{"formula": "SrPd4Si", "sg": "Pnma, #62", "case": "(111) face", "xc": "r2SCAN meta-GGA", "surface energy [J/m2]": 1.19}
{"formula": "Ti3Pd2", "sg": "P4/mmm, #123", "case": "(105) face", "xc": "r2SCAN meta-GGA", "surface energy [J/m2]": 1.75}
{"formula": "BaAuO2", "sg": "C2/m, #12", "case": "(20-1) face", "xc": "r2SCAN meta-GGA", "remark": "may be polar", "surface energy [J/m2]": 0.70}
{"formula": "Ag2MgSiSe3S", "sg": "Cm", "case": "(001) surface", "xc": "r2SCAN meta-GGA", "surface energy [J/m2]": 0.32}